Simulation summary

nickel palladium telluride Ni2PdTe6 (space group P-31m, #162) by r²SCAN+rVV10 → mean Bader charge (Ni) 0.09 e, mean Bader charge (Pd) -0.19 e, mean Bader charge (Te) 0.00 e
barium bismuth protactinium sulfide Ba2BiPaS6 (space group C2/m, #12) by r²SCAN shifted to the HSE06 gap + SOC → refractive index at 589 nm (along b) 3.05, refractive index at 589 nm (at 20° from a) 3.07, refractive index at 589 nm (at 16° from c) 3.08
intermetallic Co3Ni2 (space group R-3m, #166) by r2SCAN meta-GGA → plasma frequency 7.08 eV, rms Fermi velocity 4.80 ×10⁵ m/s, resistivity times mean free path 6.22 ×10⁻¹⁶ Ω m², lowest plasma frequency 6.24 eV, highest plasma frequency 7.46 eV, resistivity times mean free path along best axis 5.20 ×10⁻¹⁶ Ω m²
Cs2Sn2Sb2Te (space group C2/m, #12) by r²SCAN+rVV10 → band centre from the Fermi level (filled shells, Te 5p) -2.11 eV